First-principles data

Task: estimate the DFT-PBEsol result for Na3ScP2O8 (C2/m).
Answer: bulk elastic modulus 74 GPa

Q: What does PET-OMAD-S (machine-learned potential) give for SrAuLiSi2 (I-4m2)?
A: The bulk elastic modulus is 69 GPa.